Calculated properties

PBEsol on rescaled r²SCAN geometries gives interstitial boron in molybdenum mononitride (space group No. 62) (another low-energy configuration, B with 3 neighboring N, 1.65 Å from the closest N site of the perfect crystal) (remark: not checked against measurements) an energy relative to r2SCAN's most stable site (B next to 1 N, host N displaced off the lattice sites), without zero-point energy of -0.32 eV. ωB97M-V/SMD//B3LYP-D4 with 12 explicit outer waters gives aqueous [TeO2F(OH)]²⁻ (seesaw, singlet) a net IAO charge on the outer-sphere waters of -0.72 e. harmonic transition-state theory on rev-vdW-DF2 predicts that cyclo[C(CHO)CHCHCHCH]* + O* → cyclo[C(CO)CHCHCHCH]* + OH* on Rh(100) (remark: this method missed its lab check on barriers) has a log₁₀(k1/s⁻¹), forward step, per site with θ = 1 for each adsorbed reactant, T = 200 °C of 4.1, a log₁₀(k1/s⁻¹), forward step, per site with θ = 1 for each adsorbed reactant, T = 300 °C of 5.5, a log₁₀(k1/s⁻¹), forward step, per site with θ = 1 for each adsorbed reactant, T = 400 °C of 6.6 and a log10 of the backward rate constant in site⁻¹ s⁻¹ at 300 °C and unit coverages of 5.6. r²SCAN+rVV10 predicts that Ta(NtBu)(NEt2)3 adsorbed on bare Pd(111) (coverage 0.61 per nm², intact) (remark: this method missed its lab check) has a binding energy to the surface (negative if bound) of -3.11 eV. PBEsol on rescaled r²SCAN geometries predicts that one oxygen atom introduced into the amorphous Ni55W45 structure (avg. over cells, w/o ZPE) (remark: not checked against measurements; a cell of the glass isn't fully settled; the settled glass's own saddles weren't calculated, which makes the barrier unsure; for H in metallic glasses such barriers are mostly above the measured ones; a learned potential made the glass) has a permeation activation energy EP per atom relative to O2 gas in its triplet state of -0.52 eV. r²SCAN on HSE06 geometries predicts that an aluminum-for-hafnium substitution neighboring a sulfur-for-oxygen substitution in monoclinic hafnium dioxide (space group No. 14) (charge 0, spin 1/2, on the O site with 3 Hf at a mean 2.08 Å, about C1 symmetry, nucleus: O with 1 Al at 2.09 Å, 2 Hf at 2.10 to 2.11 Å and 1 S at 2.28 Å, 2.28 Å from the atom with the most spin) (remark: this charge is never the stable one) has a CQ(¹⁷O) of -4.26 MHz and a spin density integrated over the atom's Voronoi cell of 0.328 electrons. LAK on r²SCAN geometries predicts that cubic SrTiO3 (Pm-3m) doped with F on 2.08% of the O sites (1.0×10²¹ cm⁻³) (regularly spaced neutral dopants, constrained to the pristine r2SCAN cell, no SO coupling) (remark: the same calculation in HSE06 missed its lab check; forms that distort the whole host were lower) has a computed doping-induced band gap change between the host-like band edges of 0.135 eV. DFT-r2SCAN gives an O atom (bonded to 3 In and 1 Zn; 2.88 Å from the defect) at interstitial H (charge -1; as H on metal; nearest metals Zn at 1.7 Å, In at 1.9 Å, In at 2.2 Å, In at 2.8 Å and In at 3.2 Å) in amorphous phase of In-Ga-Zn-O with 3:1:2 cation stoichiometry (remark: such values missed their lab check; a learned potential made the glass; usually not the lowest form at this charge) an oxygen-17 quadrupolar coupling C_Q of -3.74 MHz and a quadrupole asymmetry parameter η of 0.79. G0W0@ωB97X-D3(BJ)//ωB97X-D3(BJ) gives gaseous Ni(CO)2(py) (name: dicarbonyl(pyridine)nickel) (remark: not checked against measurements) an EB of occupied level 13 (numbered from the HOMO, degenerate levels grouped) of 15.3 eV, an EB of occupied level 14 (numbered from the HOMO, degenerate levels grouped) of 15.6 eV, an EB of occupied level 15 (numbered from the HOMO, degenerate levels grouped) of 16.9 eV, an EB of occupied level 16 (numbered from the HOMO, degenerate levels grouped) of 16.9 eV, an EB of occupied level 17 (numbered from the HOMO, degenerate levels grouped) of 17.9 eV and an EB of occupied level 18 (numbered from the HOMO, degenerate levels grouped) of 18.1 eV. RPBE predicts that sulfur diffusion along the CSL heterointerface of Rh(111) and Al-terminated α-phase Al2O3(0001) (periodic interface cell with 3:1 surface cells, 30° between the lattices, Al2O3 strain -2.2% × -2.2%) (remark: the same calculation in r2SCAN missed its lab check; an idealized interface; the cell's two interfaces act on each other across the thin layer) has an activation energy Q for diffusion parallel to [-101], incl. any defect formation of 1.42 eV, an activation energy Q for diffusion parallel to [1-21], incl. any defect formation of 1.42 eV, an activation energy in the easiest direction minus the bulk value of -0.65 eV and a lowest grain-boundary diffusion activation energy relative to bulk, including the segregation energy of -1.78 eV. r²SCAN+rVV10 gives the etch step (*Si)2(*SiH)SiH + H2O2(g) → (*Si)(*SiH)SiH(OH) + *Si(OH) (H2O2 breaking the Si-Si back bond; doped with As; As in place of a subsurface Si, two bonds from the site) on hydrogen-passivated Si(100)-2×1 surface with one hydrogen atom on each dimer atom (1.18 nm² slab model) (remark: not checked against measurements; a state is metallic, and so sensitive to the k-mesh; for very heavy doping, and the dopant's effect is uncertain by about 0.1 eV; other bonds change too) a reaction energy ΔEr (product relative to isolated reactants) of -4.21 eV. DD-PBE0 on HSE06 geometries gives a silver-for-silicon substitution in zinc-blende SiGe (an ordered alloy, charge +1, spin 1, about Cs symmetry, nucleus: Ag with 4 Ge at 2.52 to 2.58 Å, part of the defect, 2.52 Å from the atom with the most spin) (remark: transition-metal guests' couplings missed their lab check; the orbital term is left out, and may be large) a b(¹⁰⁷Ag) (A∥ = a + 2b) of 6.34 MHz.